First-principles data

With r2SCAN meta-GGA, we obtain for Si impurity at the Σ5 (210)[001] symmetric tilt grain boundary in face-centered cubic Ir (substituting on the most compressed Ir site, one solute atom per 0.83 nm²) (remark: this method missed its lab check) a segregation energy relative to a substitutional site in bulk Ir (negative = favorable segregation) of -0.07 eV.